{"formula": "near-interfacial Ag_i defect in an a-Al₂O₃/a-InGa₃Zn₂O₈ stack", "case": "1.5 Å into the amorphous InGa3Zn2O8 from interface 2, bonded to 4 O at charge +3, bonded to 3 O + 1 Zn at charge +1", "xc": "DFT-r2SCAN", "remark": "one site in one model; the glass itself may hold the carrier; includes a wider rearrangement of the stack; the defect moves or rebonds away from this site; not converged with the cell's size", "transition level above valence band of amorphous InGa3Zn2O8 (+3/+2) [eV]": 0.13, "transition level above valence band of amorphous InGa3Zn2O8 (+2/+1) [eV]": 0.11}
{"formula": "cubic In₂O₃", "case": "Ir dopant on an In site, on the In site with 6 O neighbours at a mean 2.18 Å, net spin 1 μB at charge +1 and 0 μB at charge 0", "xc": "DD-r²SCAN", "remark": "the carrier changes its orbital on the way; such barriers missed their lab check, and real ones can be far lower", "classical capture barrier from the configuration-coordinate curves (electron capture at charge +1) [eV]": 0.01, "Marcus capture barrier (electron capture at charge +1) [eV]": 0.01}
{"formula": "O-doped wurtzite Al₀.₇₅Sc₀.₂₅N with O on 6.25% of anion sites and charge-compensating vacancies on 2.08% of cation sites", "case": "(0001) film at -3% biaxial strain, one quasi-random Al35Sc12N45O3 cell, uniform polarization reversal through the layered hexagonal structure", "xc": "HSE06 on r²SCAN+rVV10 geometries", "theoretical band gap (at the transition state) [eV]": 3.21}
{"formula": "Mg_3/GaAs(110) (clean surface)", "case": "lowest form found, unreacted with the surface", "xc": "DFT-PBEsol", "remark": "the same calculation in r2SCAN+rVV10 missed its lab check; may include a change of the surface itself; the flat form isn't level", "binding energy per atom against isolated adatoms (positive if bound) [eV]": 0.02, "energy to detach one atom as an isolated adatom [eV]": 0.31, "energy per atom relative to the bulk metal [eV]": 0.18, "binding energy per atom against free atoms (positive if bound) [eV]": 1.54}
{"formula": "Al(CH₃)₂ adsorbate on the NiAl(110) slab with mixed Al–Ni termination and a pre-existing adlayer of 3.2 CH₂CHCH₂ units per nm²", "case": "0.94 nm² cell", "xc": "rev-vdW-DF2", "shortest bond from adsorbate Al to surface Ni [Å]": 2.44, "shortest bond from adsorbate Al to surface Al [Å]": 2.86, "longest Al-C bond length within the adsorbate [Å]": 2.02, "longest C-H bond length within the adsorbate [Å]": 1.11}
{"formula": "reaction Ni(acac)2(g) + 6 NH3(g) → Ni(s) + 6 HCN(g) + 4 CO(g) + 13 H2(g)", "case": "acac: acetylacetonate", "xc": "ωB97M-V with measured sublimation enthalpies", "remark": "this method missed its lab check", "reaction enthalpy at 298 K [eV]": 15.00}
{"formula": "IrSi", "sg": "Pnma", "case": "interstitial Au", "xc": "RPBE on r²SCAN geometries", "remark": "not checked against measurements; it pushes an atom of Ir off its site", "solution energy (against bulk Au) [eV]": 2.52}
{"formula": "hexagonal GaN", "sg": "P6₃mc, no. 186", "case": "Mg substituting for Ga at an a-type threading edge dislocation (TED), Burgers vector 1/3⟨11-20⟩, line along [0001], glide plane (1-100), core structure: 8 ring, one defect per 10.4 Å of line", "xc": "DFT-r2SCAN", "remark": "this method missed its lab check in Si; the clean core has a lower form, which was corrected for", "binding energy to the dislocation (positive if they attract, Fermi level 0.5 eV above the valence band) [eV]": 1.18, "binding energy to the dislocation (positive if they attract, Fermi level 2.03 eV above the valence band) [eV]": 1.09}